DFT results

| formula | space group | method | result |
|---|---|---|---|
| Zr4Ir12B15 | P-1 | r2SCAN | states at the Fermi level per eV per atom of its element (Zr 4d) 0.30; states at the Fermi level per eV per atom of its element (Ir 5d) 0.20; states at the Fermi level per eV per atom of its element (B 2p) 0.093 |
| LaAc2ThBi4 | P2/m | r²SCAN+rVV10 | states at the Fermi level per eV per atom of its element (La 5d) 0.36; states at the Fermi level per eV per atom of its element (La 4f) 0.060; states at the Fermi level per eV per atom of its element (Ac 6d) 0.42; states at the Fermi level per eV per atom of its element (Ac 5f) 0.053; states at the Fermi level per eV per atom of its element (Th 6d) 0.54; states at the Fermi level per eV per atom of its element (Th 5f) 0.22 |
| Ti2WRh9 | P4/mmm | r2SCAN | states at the Fermi level per eV per atom of its element (Ti 3d) 0.34; states at the Fermi level per eV per atom of its element (W 5d) 0.33; states at the Fermi level per eV per atom of its element (Rh 4d) 0.50 |
| In2Mo15Se19 | R-3c | r2SCAN | states at the Fermi level per eV per atom of its element (In 5s) 0.053; states at the Fermi level per eV per atom of its element (In 5p) 0.082; states at the Fermi level per eV per atom of its element (Mo 4d) 0.76; states at the Fermi level per eV per atom of its element (Se 4p) 0.33 |
| Mg2FePtO6 | R3 | r²SCAN+U | states at the Fermi level per eV per atom of its element (Fe 3d) 0.24; states at the Fermi level per eV per atom of its element (Pt 5d) 0.93; states at the Fermi level per eV per atom of its element (O 2p) 0.39 |
| Fe3Cr2Sn(PO4)6 | P1 | r²SCAN+U | states at the Fermi level per eV per atom of its element (Fe 3d) 0.13; states at the Fermi level per eV per atom of its element (Cr 3d) 2.80; states at the Fermi level per eV per atom of its element (Sn 5s) 0.005; states at the Fermi level per eV per atom of its element (Sn 5p) 0.003; states at the Fermi level per eV per atom of its element (P 3p) 0.015; states at the Fermi level per eV per atom of its element (O 2p) 0.052 |
| Dy3Ni13B2 | P6/mmm | r2SCAN | states at the Fermi level per eV per atom of its element (Dy 5d) 0.27; states at the Fermi level per eV per atom of its element (Ni 3d) 0.52; states at the Fermi level per eV per atom of its element (B 2p) 0.18 |
| Ni2Rh3Pt | C2/m | r2SCAN | states at the Fermi level per eV per atom of its element (Ni 3d) 1.12; states at the Fermi level per eV per atom of its element (Rh 4d) 1.21; states at the Fermi level per eV per atom of its element (Pt 5d) 0.68 |
| Na3CeF8 | Pm-3m | r2SCAN | states at the Fermi level per eV per atom of its element (Ce 5d) 0.005; states at the Fermi level per eV per atom of its element (Ce 4f) 0.013; states at the Fermi level per eV per atom of its element (F 2p) 0.94 |
| ThAsTe | P4/nmm | r²SCAN+rVV10 | states at the Fermi level per eV per atom of its element (Th 6d) 0.16; states at the Fermi level per eV per atom of its element (Th 5f) 0.15; states at the Fermi level per eV per atom of its element (As 4s) 0.017; states at the Fermi level per eV per atom of its element (As 4p) 0.24; states at the Fermi level per eV per atom of its element (Te 5s) 0.002; states at the Fermi level per eV per atom of its element (Te 5p) 0.039 |
| Ca4Cu3In | Pmm2 | r2SCAN | states at the Fermi level per eV per atom of its element (Ca 3d) 0.50; states at the Fermi level per eV per atom of its element (Cu 3d) 0.061; states at the Fermi level per eV per atom of its element (In 5s) 0.033; states at the Fermi level per eV per atom of its element (In 5p) 0.90 |
| Y2ScCuAl3Ge2 | Amm2 | r2SCAN | states at the Fermi level per eV per atom of its element (Y 4d) 0.59; states at the Fermi level per eV per atom of its element (Sc 3d) 0.72; states at the Fermi level per eV per atom of its element (Cu 3d) 0.14; states at the Fermi level per eV per atom of its element (Al 3p) 0.21; states at the Fermi level per eV per atom of its element (Ge 4s) 0.020; states at the Fermi level per eV per atom of its element (Ge 4p) 0.24 |
| NiAuZn2 | I4/mmm | r2SCAN | states at the Fermi level per eV per atom of its element (Ni 3d) 0.50; states at the Fermi level per eV per atom of its element (Au 5d) 0.074; states at the Fermi level per eV per atom of its element (Zn 3d) 0.006 |
| Bi2Te3-type In2Te3 | R-3m | r²SCAN+rVV10 | states at the Fermi level per eV per atom of its element (In 5s) 0.049; states at the Fermi level per eV per atom of its element (In 5p) 0.045; states at the Fermi level per eV per atom of its element (Te 5s) 0.008; states at the Fermi level per eV per atom of its element (Te 5p) 0.29 |
| Ba2Pt4Ga3Sn | P-4m2 | r2SCAN | states at the Fermi level per eV per atom of its element (Ba 5d) 0.47; states at the Fermi level per eV per atom of its element (Pt 5d) 0.32; states at the Fermi level per eV per atom of its element (Ga 4s) 0.085; states at the Fermi level per eV per atom of its element (Ga 4p) 0.46; states at the Fermi level per eV per atom of its element (Sn 5s) 0.033; states at the Fermi level per eV per atom of its element (Sn 5p) 0.73 |
| Sc4AgZn2Ga | R-3m | r2SCAN | states at the Fermi level per eV per atom of its element (Sc 3d) 1.01; states at the Fermi level per eV per atom of its element (Ag 4d) 0.093; states at the Fermi level per eV per atom of its element (Zn 3d) 0.015; states at the Fermi level per eV per atom of its element (Ga 4s) 0.009; states at the Fermi level per eV per atom of its element (Ga 4p) 0.22 |
| Nb4MnRu5 | C2/m | r2SCAN | states at the Fermi level per eV per atom of its element (Nb 4d) 0.55; states at the Fermi level per eV per atom of its element (Mn 3d) 1.29; states at the Fermi level per eV per atom of its element (Ru 4d) 0.55 |
| Ni7Zn3 | C2/m | r2SCAN | states at the Fermi level per eV per atom of its element (Ni 3d) 0.69; states at the Fermi level per eV per atom of its element (Zn 3d) 0.016 |
| Hf3Ti2As3 | P63/mcm | r2SCAN | states at the Fermi level per eV per atom of its element (Hf 5d) 1.19; states at the Fermi level per eV per atom of its element (Ti 3d) 1.09; states at the Fermi level per eV per atom of its element (As 4s) 0.025; states at the Fermi level per eV per atom of its element (As 4p) 0.095 |
| Sc2RuPdGa4 | Amm2 | r2SCAN | states at the Fermi level per eV per atom of its element (Sc 3d) 0.91; states at the Fermi level per eV per atom of its element (Ru 4d) 1.13; states at the Fermi level per eV per atom of its element (Pd 4d) 0.19; states at the Fermi level per eV per atom of its element (Ga 4s) 0.037; states at the Fermi level per eV per atom of its element (Ga 4p) 0.38 |
| Na3Eu3GaSb4 | P63mc | r²SCAN+rVV10 | states at the Fermi level per eV per atom of its element (Eu 5d) 0.042; states at the Fermi level per eV per atom of its element (Eu 4f) 0.26; states at the Fermi level per eV per atom of its element (Ga 4s) 0.014; states at the Fermi level per eV per atom of its element (Ga 4p) 0.004; states at the Fermi level per eV per atom of its element (Sb 5s) 0.002; states at the Fermi level per eV per atom of its element (Sb 5p) 0.042 |
| NiPt5Sb | P4/mmm | r2SCAN | states at the Fermi level per eV per atom of its element (Ni 3d) 0.94; states at the Fermi level per eV per atom of its element (Pt 5d) 0.50; states at the Fermi level per eV per atom of its element (Sb 5s) 0.049; states at the Fermi level per eV per atom of its element (Sb 5p) 0.26 |
| BaSrLa2Ir | P4/mmm | r2SCAN | states at the Fermi level per eV per atom of its element (Ba 5d) 1.03; states at the Fermi level per eV per atom of its element (Sr 4d) 0.45; states at the Fermi level per eV per atom of its element (La 5d) 0.82; states at the Fermi level per eV per atom of its element (La 4f) 0.075; states at the Fermi level per eV per atom of its element (Ir 5d) 0.18 |
| Mg2RhPd | P4/mmm | r2SCAN | states at the Fermi level per eV per atom of its element (Rh 4d) 0.35; states at the Fermi level per eV per atom of its element (Pd 4d) 0.095 |